{"compound": "Mn2AlB2 MAB phase", "space_group": "Cmmm", "system": "Mo substituting for Mn, 1 in 10", "method": "PBE", "D(E) averaged from about 0.4 eV below to about 0.4 eV above E_F [states/eV per atom]": 0.570, "degree of spin polarisation around E_F [%]": 23.15, "net spin magnetic moment per cell [Bohr magnetons]": 3.466, "maximum atom-resolved spin moment [Bohr magnetons]": 0.544}
{"compound": "In2BiF", "space_group": "P4/nmm", "system": "Se substituting for Bi, 12.5% Se", "method": "PBE+D3(BJ)", "D(E) averaged from about 0.4 eV below to about 0.4 eV above E_F [states/eV per atom]": 0.282}
{"compound": "Ru2CoCuAl8", "space_group": "P4/mmm", "method": "PBE", "D(E) averaged from about 0.4 eV below to about 0.4 eV above E_F [states/eV per atom]": 0.403}
{"compound": "titanium nitride", "space_group": "I4/mmm", "system": "Vac(Ti)^×, (001)-oriented, in-plane biaxial strain of +3.6%, supercell size 32 atoms", "method": "PBE", "D(E) averaged from about 0.4 eV below to about 0.4 eV above E_F [states/eV per atom]": 0.453}
{"compound": "In2MnFeO6", "space_group": "P-6m2", "system": "Vac(O)^× (next to 3 Fe), 30 atoms per supercell", "method": "PBE", "remark": "not the ground state", "D(E) averaged from about 0.4 eV below to about 0.4 eV above E_F [states/eV per atom]": 0.281, "degree of spin polarisation around E_F [%]": 0.64, "net spin magnetic moment per cell [Bohr magnetons]": 22.77, "maximum atom-resolved spin moment [Bohr magnetons]": 3.149}
{"compound": "WNbO4", "space_group": "P-6m2", "system": "Nb(W)^×, 24 atoms per supercell", "method": "PBE+D3(BJ)", "remark": "doubtful", "D(E) averaged from about 0.4 eV below to about 0.4 eV above E_F [states/eV per atom]": 0.359}
{"compound": "Nb2CrB2", "space_group": "P4/mbm", "system": "Vac(Nb)^×, 30 atoms per supercell", "method": "PBE", "D(E) averaged from about 0.4 eV below to about 0.4 eV above E_F [states/eV per atom]": 0.481}
{"compound": "TaMoS2Se2", "space_group": "P3m1", "method": "r2SCAN", "D(E) averaged from about 0.4 eV below to about 0.4 eV above E_F [states/eV per atom]": 0.338}
{"compound": "TaNbN", "space_group": "P4/nmm", "method": "PBEsol", "D(E) averaged from about 0.4 eV below to about 0.4 eV above E_F [states/eV per atom]": 0.581}
{"compound": "alpha-zirconium (11-20)", "system": "8.0 Å thick layer", "method": "PBEsol+SOC", "D(E) averaged from about 0.4 eV below to about 0.4 eV above E_F [states/eV per atom]": 1.454}
{"compound": "CuRh2S4", "space_group": "I41/amd", "system": "Vac(Cu)^×, 28 atoms per supercell", "method": "revPBE", "remark": "doubtful", "D(E) averaged from about 0.4 eV below to about 0.4 eV above E_F [states/eV per atom]": 0.610}
{"compound": "ordered Co2Hf0.5Zr0.5Si2", "space_group": "P4/mmm", "system": "Al(Co), 25% Al-doped", "method": "r2SCAN", "D(E) averaged from about 0.4 eV below to about 0.4 eV above E_F [states/eV per atom]": 0.366}
{"compound": "ordered HfZrTa0.5Nb0.5N3", "space_group": "Amm2", "method": "PBEsol", "D(E) averaged from about 0.4 eV below to about 0.4 eV above E_F [states/eV per atom]": 0.344, "formation energy referenced to the I4mm phases of HfZrNbN3 and HfZrTaN3 [meV atom⁻¹]": -1.327}
{"compound": "Pt3CuAl4", "space_group": "R3", "system": "Au(Cu), sublattice concentration 1/4", "method": "r2SCAN", "remark": "doubtful", "D(E) averaged from about 0.4 eV below to about 0.4 eV above E_F [states/eV per atom]": 0.210}
{"compound": "MgScAg2", "space_group": "P4/mmm", "method": "PBE", "remark": "doubtful: the average over energy may be far from the value at the Fermi level itself, and can even change the other way", "D(E) averaged from about 0.4 eV below to about 0.4 eV above E_F [states/eV per atom]": 0.772}
{"compound": "W3AlC2", "space_group": "P63/mmc", "system": "In(Al), 16.7% In-doped", "method": "WC", "D(E) averaged from about 0.4 eV below to about 0.4 eV above E_F [states/eV per atom]": 0.599}
{"compound": "Cu", "space_group": "Fm-3m", "method": "PBE", "D(E) averaged from about 0.4 eV below to about 0.4 eV above E_F [states/eV per atom]": 0.273}
{"compound": "NbMo2S6", "space_group": "Cm", "method": "PBE+D3(BJ)", "remark": "doubtful", "D(E) averaged from about 0.4 eV below to about 0.4 eV above E_F [states/eV per atom]": 0.329}
{"compound": "CoAuCuIn", "space_group": "F-43m", "system": "Al substituting for Au, 12.5% Al", "method": "PBE", "D(E) averaged from about 0.4 eV below to about 0.4 eV above E_F [states/eV per atom]": 0.720}
{"compound": "LaAu", "space_group": "Cmcm", "system": "K substituting for La, 1 in 12", "method": "PBEsol", "D(E) averaged from about 0.4 eV below to about 0.4 eV above E_F [states/eV per atom]": 0.813}
{"compound": "Pb", "space_group": "Im-3m", "method": "r2SCAN", "D(E) averaged from about 0.4 eV below to about 0.4 eV above E_F [states/eV per atom]": 0.533}
{"compound": "CoIr2Ni5Si8", "space_group": "Pm", "method": "r2SCAN", "D(E) averaged from about 0.4 eV below to about 0.4 eV above E_F [states/eV per atom]": 0.272}
{"compound": "LaPd2As2", "space_group": "I4/mmm", "system": "Cu(Pd), sublattice concentration 1/10", "method": "optB88-vdW", "D(E) averaged from about 0.4 eV below to about 0.4 eV above E_F [states/eV per atom]": 0.361}
{"compound": "TiPdSi2", "space_group": "P21/m", "method": "revTPSS", "D(E) averaged from about 0.4 eV below to about 0.4 eV above E_F [states/eV per atom]": 0.421}